We ran r²SCAN on IrCr2SbO8 (Cmmm, no. 65) (cell parameters taken from IrCr2BiO8) (remark: doubtful) and found that its net magnetic moment is 0.3 μB/atom.

When C6H14CuN4O12 (P-1) is calculated with BEEF-vdW, the net magnetic moment is 0.0 μB/atom.

We ran HSE on YMnC2 (Cmcm, no. 63) (parallel spin alignment) and found that its net magnetic moment is 0.5 μB/atom.

When ScMnC2 (P4/nmm, no. 129) is calculated with HSE, the net magnetic moment is 0.8 μB/atom.

When MgMn2SnO6 (R3, no. 146) is calculated with MVS, the net magnetic moment is 0.8 μB/atom.

When CdLa2MnO6 (R-3, no. 148) is calculated with optPBE-vdW, the net magnetic moment is 0.3 μB/atom.

We ran LDA on BaOsF6 (R-3m, no. 166) and found that its net magnetic moment is 0.2 μB/atom.

We ran GGA-PBEsol on Hf2FeSi (Cmcm, no. 63) and found that its net magnetic moment is 0.1 μB/atom.

We ran GGA-PBEsol on Tm2O2Se (P-3m1, no. 164) and found that its net magnetic moment is 0.8 μB/atom.

When HfMnO4 (P21/c, no. 14) is calculated with LMBJ, the net magnetic moment is 0.0 μB/atom.

We ran PBEsol+D3(BJ) on C8H20AsLiO4 (C2/c, no. 15) (at p = 6 GPa) and found that its net magnetic moment is 0.1 μB/atom.

We ran HSE on V3PO7 (R3m, no. 160) (parallel spin alignment) and found that its net magnetic moment is 0.5 μB/atom.

We ran GGA-PBEsol on cubic perovskite KMnCl3 (-2% (111) biaxial strain) and found that its net magnetic moment is 0.0 μB/atom.

We ran r²SCAN on MnSn2 (I4/mcm, no. 140) (+1.2% (110) biaxial strain) and found that its net magnetic moment is 1.2 μB/atom.

When MnCo2PdNi4 (Pmmm) is calculated with LDA, the net magnetic moment is 0.8 μB/atom.

We ran PBEsol+SOC on PuIn2 (Cmmm, no. 65) (+0.75% (100) biaxial strain) (remark: not the ground state) and found that its net magnetic moment is 0.0 μB/atom.